First-principles data

| Crystal | Space group | System | Theory | Ionization potential (IP) [eV] |
|---|---|---|---|---|
| olivine-type Mg2SiS4 (201) surface | - | S termination above half a layer of Mg, MgS and S, from the bulk band edges | HSE06 hybrid DFT | 6.87 |
| InGa7N8 (001) surface | Cm | Ga2N2 termination above N, from the bulk band edges | HSE06 hybrid DFT | 6.08 |
| CaMg2Sb2 (0001) surface | P-3m1 | Mg termination above Sb, from the bulk band edges | HSE06 hybrid DFT | 3.86 |
| BiTeSe | C2/m | (20-1) surface, ending in Se over Te, from the bulk band edges | r2SCAN+rVV10 | 5.09 |